DFT results

formula & space group & functional & result \\
\hline
MnFeP$_2$O$_6$ & Cm & PBE & volume 15.6 Å³/atom \\
InScAlN$_3$ & P3m1 & WC & calculated band gap 1.56 eV \\